Computed values

With r2SCAN+U+rVV10, we obtain for a titanium dibromide(011̄2) slab (P3̄m1) (top layer Br, then Ti, from the bulk band edges) an IP of 5.0 eV. With r2SCAN+rVV10 with HSE06 band edges, we obtain for tellurium-site antimony in rock salt lead(II) telluride (in the growth that favours it most) a formation energy in the +1 charge state with the Fermi level at the valence band maximum of 1.10 eV, a formation energy in the 0 charge state with the Fermi level at the valence band maximum of 0.70 eV and a formation energy in the -1 charge state with the Fermi level at the valence band maximum of 0.70 eV. With HSE06 hybrid DFT, we obtain for a random alloy of CdTe₀.₃₇₅S₀.₆₂₅ (P6₃mc) a calculated energy gap including spin-orbit interaction of 1.46 eV, a calculated bowing constant of the band gap of 1.60 eV and a SOC-corrected bandgap bowing parameter of 1.82 eV. Calculations on the (10-11) surface of skutterudite Co2Ge3S3 (R-3) (ending in Ge2S2 over GeS2, from the bulk band edges) with HSE06 hybrid DFT yield an IP of 5.1 eV. With r2SCAN meta-GGA, we obtain for an AgPtTeO₆(0 0 1) slab (C2/c) (top layer half a layer of Ag, then 3 O) a mean tensile surface stress (τ11 + τ22)/2 of -0.6 N/m. Calculations on a Rh₂VSn(0 0 1) slab (I4/mmm) (top layer half a layer of Rh, then VSn) with r2SCAN meta-GGA yield a displacement of surface rhodium atoms away from the middle of the slab of -0.33 Å. With r2SCAN with HSE06 band edges, we obtain for sulfur-site nitrogen in silver thioarsenate (Pmn2₁) (site 2a at 0 0.1 0.61) an E(-/0) - E_VBM of 0.68 eV and an E_CBM - E(-/0) of 0.89 eV. Calculations on a random alloy of Cu2Zn0.667Mg0.333SiSe4 (Pmn21) with HSE06 hybrid DFT yield a calculated energy gap including spin-orbit interaction of 1.76 eV and a calculated bowing constant of the band gap of 0.18 eV.